We ran DFT-HSE06 on CdZn3S2Te2 [P3m1] and found that its a is 4.181 Å, its c-axis lattice parameter is 13.63 Å, its mass per unit volume is 5.053 g/cc, its ⟨dNN⟩ is 2.505 Å and its separation of the closest pair of atoms is 2.338 Å. When a neutral missing Ir atom (v_Ir) (site 3 of 3) in Ir5Rh3 [Cmmm] (32 atoms/cell) is calculated with DFT-r2SCAN, the DOS within ~0.4 eV of EF is 1.046 states/eV per atom. We ran DFT-PBEsol on the (100) surface plane of Hg3SeTe2 [I-4m2] (film 4.5 angstroms in thickness) and found that its electron affinity χ is 4.06 eV. We ran DFT-PBEsol on Ba2AlGa3Se8 [Pm] and found that its directionally averaged hole effective mass (harmonic mean) is 0.778 m_e, its Hill-averaged shear modulus GH is 16.43 GPa, its E_VRH is 41.68 GPa, its maximum zone-centre vibrational frequency of the computational cell is 382.5 cm-1, its energy of mixing ΔE_mix (reference states: BaGa2Se4 and BaAl2Se4, both in space group Cccm) is 0.639 meV atom⁻¹ and its VRH Poisson's ratio is 0.269. We ran DFT-PBEsol on In2AsSb [I-42d] and found that its compression modulus is 49 GPa. We ran DFT-r2SCAN on a Na-for-Ga substitution (Na_Ga) in rock-salt GaN (1 in every 27 substituted) and found that its a is 4.230 Å, its doped-site bond distance d_avg, averaged over the 6 nearest neighbours is 2.255 Å and its ΔV/V (per-atom volumes) is 0.907 %. When a Mn-for-Hg substitution (Mn_Hg) in zinc-blende HgSe (1 in every 16 substituted) is calculated with DFT-PBEsol, the energy of substitution is -0.07 eV. We ran optB86b-vdW on Sn substituting for In (site 2 of 2) in In3Al3B2N8 [Cmm2] (1 in 6) and found that its calculated largest energy gap near the Fermi level is 0.578 eV and its calculated HOMO-LUMO gap is 0.000 eV. When the (111) surface of Rb2TaCl6 [Fm-3m] (5.7 Å film) is calculated with DFT-r2SCAN, the electron work function is 3.29 eV. When the (100) surface plane of Sc2AlN3 [P21/m] (film 16.0 angstroms in thickness) is calculated with DFT-r2SCAN, the surface energy is 3.77 J m⁻². We ran DFT-r2SCAN on Co substituting for Pt (12-fold site) in CaPt7Bi2P2 [I4/mmm] (1 in 14) and found that its a is 3.985 Å, its c-axis lattice parameter is 29.28 Å, its doped-site bond distance d_avg, averaged over the 12 nearest neighbours is 2.890 Å and its ΔV/V (per-atom volumes) is -0.354 %. We ran PBE0 on a neutral F self-interstitial (F_i) in TlFeF6 [R-3] (32 atoms/cell) and found that its calculated HOMO-LUMO gap is 2.620 eV, its total spin magnetic moment of the cell is 19 μ_B and its maximum site-projected spin moment is 4.357 μ_B. When the (100) surface plane of MoFeRhNi [I-4m2] (film 3.6 angstroms in thickness) is calculated with DFT-r2SCAN (remark: doubtful), the electron work function is 4.68 eV. When Al substituting for Zn in Ir2Zn2Ga [P4/mbm] (1 in 12) is calculated with r2SCAN+SOC, the DOS within ~0.4 eV of EF is 0.309 states/eV per atom. When the (110) surface plane of Ba5Ag [P4/mmm] (film 11.7 angstroms in thickness) is calculated with r2SCAN+SOC (remark: doubtful: it includes the strain energy of another functional's geometry), the surface energy is 0.33 J m⁻². We ran DFT-HSE06 on a P-for-S substitution (P_S) in Sc3Te2S2 [P-1] (1 in every 10 substituted) (remark: doubtful: it includes the strain energy of another functional's geometry) and found that its energy of substitution is 0.86 eV.